aluminium trifluoride, F recoil, α-AlF3, 2-fold coordinated by Al, 176-atom supercell at 0 K, recoil along [0.7 0.3 -1 0.95], 28° from the nearest bond direction, impact parameter 0.8 Å to the F atom 5.0 Å ahead, single trajectory at 42.8 eV recoil energy by RPBE on r2SCAN geometries (remark: not checked against measurements) => stored energy E_stored of the displacement damage after structural relaxation 5.68 eV
GaP (F-43m), recoiling P atom, bonded to 4 Ga, 144-atom cell at 0 K, kicked along [0.17 -1 0.01], 48° from pointing at a bonded neighbour, on a line that passes 1.6 Å from the Ga atom 4.2 Å ahead, one trajectory after a recoil of 17.2 eV by RPBE on r2SCAN geometries (remark: not checked against measurements) => stored energy E_stored of the displacement damage after structural relaxation 7.26 eV